First-principles data

Within optB88-vdW//r2SCAN+rVV10, the reaction CCTBA → C12H9Co2O6* + H* (by C-H scission; CCTBA = dicobalt hexacarbonyl tert-butylacetylene) at a full inhibitor layer of (dimethylamino)trimethylsilane (bound by SiMe3(NMe2) → SiC5H14N* + ½ H2; 1.9 per nm²), less one molecule per cell, on clean Ru(0001) (surface cell area 1.57 nm²) (remark: not checked against measurements) is found to have a reaction energy to the adsorbed products, relative to the separated reactants of -6.69 eV. The reaction C5H9O2* + H2O → tBuCOOH + OH* at a full inhibitor layer of pivalic acid (bound by tBuCOOH + OH* → C5H9O2* + H2O; 3.3 per nm²) on amorphous HfO2 with 6.7 OH per nm² (1.19 nm² cell, gas at 10 Pa) was studied in transition-state theory on rev-vdW-DF2//r2SCAN+rVV10 (remark: r2SCAN+rVV10 missed its lab check on layers' densities and losses; a higher saddle may lie on the way; one patch of a glass that a learned potential made), where its common logarithm of the rate coefficient for the reverse process (per second) at 250 °C equals 11.0 and its log10 of the fraction of impinging molecules that react at 250 °C equals -5.9. The reaction O-H* + Mo(NtBu)2(NMe2)2 → O-Mo(NtBu)(NHtBu)(NMe2)2* (Mo(NtBu)2(NMe2)2 = bis(tert-butylimido)bis(dimethylamido)molybdenum) on OH-terminated wz-CoO(0001), 5.7 bridge-bonded OH per nm², a model for cobalt's native oxide (surface cell area 1.40 nm²) was studied in optB88-vdW//r2SCAN+rVV10 (remark: not checked against measurements; this method nearly closes the oxide's gap), where its reaction energy to the adsorbed products, relative to the separated reactants equals -2.19 eV. Within transition-state theory on rev-vdW-DF2//r2SCAN+rVV10, the reaction [C4H9O3P]H* + MoF6 → [C4H9O3P]MoF5* + HF at a full inhibitor layer of butylphosphonic acid (bound by BuPO3H2 → PC4H10O3* + ½ H2; 5.4 per nm²), less one molecule per cell, on clean W(110) (10 Pa gas pressure, 1.48 nm² cell) (remark: not checked against measurements; a higher saddle may lie on the way; an unconfirmed saddle; the reference layer relaxed to a lower form; with estimated vibrations) is found to have a log₁₀ of the net reaction rate per surface site (s⁻¹) at 250 °C, side reactions ignored of 3.9, a log₁₀ of the net reaction rate per surface site (s⁻¹) at 400 °C, side reactions ignored of 4.1 and a log₁₀ of the net reaction rate per surface site (s⁻¹) at 550 °C, side reactions ignored of 4.1. Within transition-state theory on optB88-vdW//r2SCAN+rVV10, the reaction [C8H17O3P]H* + MoO2Cl2 → [C8H17O3P]MoOCl2(OH)* at a full inhibitor layer of octylphosphonic acid (bound by OctPO3H2 → PC8H18O3* + ½ H2; 5.0 per nm²) on clean TiN(100) surface (10 Pa gas pressure, 1.78 nm² cell) (remark: not checked against measurements; from a constrained structure, not a true saddle; the top may be a constrained point on the way into the layer; the top may be too high; with estimated vibrations) is found to have an Arrhenius activation energy at 400 °C, relative to the adsorbed state of 0.52 eV, a lg(k/s⁻¹) for the reaction starting from the adsorbed state, 400 °C of 8.1, a common logarithm of the rate coefficient for the reverse process (per second) at 400 °C of 2.5 and a log10 of the site-normalised forward rate (s⁻¹) at 400 °C, reverse step neglected of -1.5. Bis(ethylcyclopentadienyl)ruthenium adsorbed on a full inhibitor layer of aniline (bound by aniline → C6H6N* + H*; 1.4 per nm²), less one molecule per cell, on dried amorphous SiO2, with strained, exposed Si and 1.4 free OH per nm² (1.45 nm² cell, gas at 10 Pa) was studied in transition-state theory on r2SCAN+rVV10 (remark: not checked against measurements; crowded by its periodic images; one patch of a glass that a learned potential made; the slab has a lower form; with estimated vibrations), where its log10 of the equilibrium fractional coverage by the intact molecule at 250 °C, ignoring reactions equals -4.5. The reaction Mn(EtCp)2 → Mn(EtCp)* + EtCp* (Mn(EtCp)2 = bis(ethylcyclopentadienyl)manganese) on bare Cu(111) (0.88 nm² cell) was studied in r2SCAN+rVV10 (remark: not checked against measurements; the gas's spin state is unsure), where its reaction energy to the adsorbed products, relative to the separated reactants equals -2.70 eV. Within transition-state theory on r2SCAN+rVV10, dicobalt hexacarbonyl tert-butylacetylene adsorbed on amorphous Si3N4 surface with 4.3 NH2 nm⁻² and 4.3 NH nm⁻² (10 Pa gas pressure, 1.16 nm² cell) (remark: not checked against measurements; a lower, reacted state exists; one patch of a glass that a learned potential made; the slab has a lower form) is found to have a log10 of the equilibrium fractional coverage by the intact molecule at 250 °C, ignoring reactions of -6.3.